First-principles data

compound; symmetry; system; theory; remark; result
single Zn adatom on hydroxylated monoclinic HfO2(-111), with 2.3 terminal OH and 2.3 bridging OH per nm²; -; unreacted adsorbed state; rev-vdW-DF2; the same calculation in r2SCAN+rVV10 missed its lab check; E_b = E_slab + E_atom − E_slab+atom 0.29 eV
monoclinic ZrO2; P21/c; interstitial C, net spin 1 μB at charge -1 and 0 μB at charge -2, in a metastable form at charge -1; DD-r2SCAN; "one charge is never the lowest (negative U); the host also self-traps holes; such values missed their lab check"; "vertical photoluminescence energy for hole capture at charge -2 2.54 eV; vertical optical ionization energy, hole to the valence band, initial charge state -1 4.78 eV"
amorphous LaAlO3; -; reaction Al-O + NH3 → Al-NH2 + H-O of one molecule with one Al-O bond, at one 1.76 Å bond picked as typical, with the attacked Al bonded to 4 O, and the leaving O to 2 Al and 1 La at angles of 120° and 134° to the bond; r2SCAN+rVV10; "this method missed its lab check on reaction energies; a learned potential made the glass; other bonds change too; the search is unsure in glasses with a metal; the attacked bond doesn't fully break"; reaction energy ΔE referenced to the isolated molecule and the bare glass, negative if favorable 1.23 eV
Si; #227; Ga_Si at a 60-degree perfect dislocation, Burgers vector 1/2⟨110⟩, line along ⟨110⟩, glide plane (111), core structure: glide set, with a 5/7 ring and its core atoms paired along the line, one defect per 15.4 Å of line; r²SCAN; this method missed its lab check; "binding energy to the dislocation (positive = attractive) at a Fermi level 0.21 eV above the VBM 0.61 eV; binding energy to the dislocation (positive = attractive) at a Fermi level 0.34 eV above the VBM 0.61 eV"
LaAl2; #227; N-vacancy pair (N_i–v_Al); PBEsol + defect scattering theory; not checked against measurements; specific residual resistivity (dilute limit) 43.7 μΩ cm per at.%
alpha-Ge; -; vacancy-F pair (v_Ge–F_i), at the measured lattice, charge 0, spin 1/2, about Cs symmetry, nucleus: Ge with 4 Ge at 2.43 to 2.45 Å, 2.43 Å from the atom with the most spin; DD-PBE0 on HSE06 geometries; sensitive to the k-mesh; N↑ − N↓ in the atom's Voronoi cell 0.054 electrons
prereaction complex for gas-phase formation of Ta(CH3O)4Cl and HCl from Ta(CH3O)3Cl2 and CH3OH by protonolysis; -; spin multiplicity 1; r2SCAN-D4//ωB97X-D3(BJ); not checked against measurements; relative enthalpy ΔH at 298 K (isolated reactants taken as zero) -75.4 kJ/mol
4H-SiC; -; Ru interstitial (Ru_i), net magnetization 1 μB (q = +1), 0 μB (q = 0), metastable geometry for q = +1; DD-r2SCAN; "one charge is never the lowest (negative U); such values missed their lab check"; "emission linewidth at 0 K for electron capture by the +1 charge state 0.42 eV; emission FWHM at 0 K for hole capture in charge state 0 0.37 eV"